Computed values

According to r²SCAN, InSeO3F (space group P21/m) has a theoretical direct band gap of 4.131 eV. At the rev-vdW-DF2 level, the (100) surface of IrRuCaSi2 (space group I-4m2) (4.1 Å thick film) shows a theoretical band gap Eg of 0.00 eV.